Calculated properties

Formula  Theory  Result
C-doped Mo Σ17(530) grain boundary (spacious substitutional site)  r2SCAN meta-GGA  segregation energy per defect -2.18 eV; boundary energy 0.863 J/m²; excess volume 0.375 Å; specific resistance 0.8228 fΩ m²
C-doped Cu Σ3(112) grain boundary (interstitial site 1 plus the spacious substitutional site, 2-fold cell)  PET-MAD (a learned potential)  segregation energy per defect -0.544 eV; boundary energy 0.0982 J/m²; excess volume 0.725 Å
(10-14) ruthenium grain boundary with oxygen atoms occupying interstices 1 and 2  PET-MAD (a learned potential)  segregation energy per defect -1.62 eV; boundary energy -0.321 J/m²; excess volume 0.671 Å
Cu Σ9(221) grain boundary with S at interstitial site 1 (2× supercell)  PET-MAD (a learned potential)  segregation energy per defect -0.486 eV; boundary energy 0.673 J/m²; excess volume 0.633 Å